DFT results

Calculations on willemite-II Si3N4 (+1.5% uniaxial deformation along [111]) with PW91 (remark: doubtful) yield a directional harmonic mean hole mass ⟨1/mh*⟩⁻¹ of 1.336 m_e.
With DFT (PBE), we obtain for YSeH in P-6m2, hexagonal (+1% (0001) biaxial strain) a directional harmonic mean hole mass ⟨1/mh*⟩⁻¹ of 0.211 m_e, a strain energy of 1.997 meV/atom and an average of the two in-plane principal stresses (tension taken as positive) of 1.948 GPa.
With DFT (PBEsol), we obtain for LaBiAl2O6 in R3, rhombohedral a directional harmonic mean hole mass ⟨1/mh*⟩⁻¹ of 2.442 m_e.
With DFT (PBEsol), we obtain for a sheet of Bi4S3Te3 (+3% uniaxial strain in its plane, at right angles to a shortest lattice vector, other dimensions held) a directional harmonic mean hole mass ⟨1/mh*⟩⁻¹ of 0.560 m_e, a strain energy of 4.355 meV/atom and an in-plane uniaxial stress (+ tensile, − compressive) of 1.684 N/m.
Calculations on gamma-CuBr in F-43m (-1% biaxial strain in the (111) plane) with DFT (PBEsol) yield a directional harmonic mean hole mass ⟨1/mh*⟩⁻¹ of 0.366 m_e, a strain energy of 1.336 meV/atom and an average of the two in-plane principal stresses (tension taken as positive) of -0.730 GPa. Measurements on unstrained CuBr (F-43m) find a hole mass of 1.4 m_e (weighted average).
With DFT (PBEsol), we obtain for KYTiO4 in P4/nmm, tetragonal (remark: doubtful) a directional harmonic mean hole mass ⟨1/mh*⟩⁻¹ of 2.286 m_e.
Calculations on GeSi5C6 in P3m1 with r2SCAN+SOC yield a directional harmonic mean hole mass ⟨1/mh*⟩⁻¹ of 0.589 m_e.
With DFT (PBE), we obtain for YZnGaO4 in R3m a directional harmonic mean hole mass ⟨1/mh*⟩⁻¹ of 1.677 m_e, a polycrystalline shear modulus in the Voigt-Reuss-Hill approximation of 57.12 GPa, a Young's modulus E in the Hill approximation of 151.6 GPa, a single-crystal elastic constant C11 of 216.9 GPa and a single-crystal elastic constant C12 of 101.8 GPa.
Calculations on InGaO3 in R-3, rhombohedral (-1.6% (0001) biaxial strain) with PBE+D3(BJ) yield a directional harmonic mean hole mass ⟨1/mh*⟩⁻¹ of 1.473 m_e.
With r2SCAN meta-GGA, we obtain for Li2La2Ti3O10 in I4/mmm, tetragonal (+1.5% (110) biaxial strain) a directional harmonic mean hole mass ⟨1/mh*⟩⁻¹ of 1.493 m_e.
With r2SCAN meta-GGA, we obtain for CsMnCl3 in R-3m (+3% uniaxial strain along [1-100]) (remark: not the ground state; doubtful) a directional harmonic mean hole mass ⟨1/mh*⟩⁻¹ of 1.401 m_e.
Calculations on Pb2ZrHfO6 in Fm-3m, cubic with DFT (PBE) (remark: doubtful) yield a directional harmonic mean hole mass ⟨1/mh*⟩⁻¹ of 1.660 m_e.